1. CdZn4SSe4 in Imm2, (100) surface, 8.2 Å film: DFT (PBE) ionization potential (IP) 5.80 eV